Calculated properties

crystal	symmetry	case	method	result	experiment
ScTaMo$_{4}$	#216	$\mathrm{Ti_{Ta}}$ defect, 1-in-4 replacement	PBE	lattice constant a 7.502 Å; mean distance from the doped site to its 16 nearest neighbours 3.146 Å; change in volume per atom 0.021 %	-
SrAg4AsSb	R3m	-	PBEsol	lattice constant a 4.599 Å; lattice constant c 24.47 Å	-
monoclinic Mo3ReS4Se4	Pm, monoclinic	Br substituting for S (site 2 of 4), 25% Br doping	PBE+D3(BJ)	lattice constant a 5.536 Å; lattice constant b 3.188 Å; lattice constant c 13.10 Å; mean distance from the doped site to its 3 nearest neighbours 2.855 Å; change in volume per atom 4.687 %	-
Sc$_{2}$InGa$_{3}$N$_{6}$	#6	$\mathrm{Al_{Ga}}$ defect (site 3 of 3), 1-in-6 replacement	PBEsol	lattice constant a 5.353 Å; lattice constant b 3.103 Å; lattice constant c 7.562 Å; mean distance from the doped site to its 6 nearest neighbours 2.105 Å; change in volume per atom -0.906 %	-
ZrTiSe4	P2/m	-	PBE+D3(BJ)	lattice constant a 5.924 Å; lattice constant b 3.613 Å; lattice constant c 6.265 Å; density 5.634 g/cm³; mean distance to the nearest neighbour 2.586 Å; β of the conventional cell 90.09 °	-
ZrMoIr$_{2}$Si$_{2}$	#31	$\mathrm{Ni_{Ir}}$ defect (site 1 of 2), 1-in-8 replacement	r2SCAN	lattice constant a 3.780 Å; lattice constant b 6.455 Å; lattice constant c 7.317 Å; mean distance from the doped site to its 4 nearest neighbours 2.409 Å; change in volume per atom -1.040 %	-
Sb2OS2	P4/nmm	-	PBE+D3(BJ)	lattice constant a 3.832 Å; lattice constant c 13.40 Å; density 5.461 g/cm³; mean distance to the nearest neighbour 2.425 Å; mean spacing of the layers 13.40 Å	Sb2OS2 (kermesite, P-1): density 4.6 g/cm³ (specific gravity of natural mineral)
TiVRuC	#164	$\mathrm{Se_{C}}$ defect (next to 6 Ti), 1-in-8 replacement	PBEsol	lattice constant a 2.929 Å; lattice constant c 13.04 Å; mean distance from the doped site to its 6 nearest neighbours 2.296 Å; change in volume per atom 3.653 %	-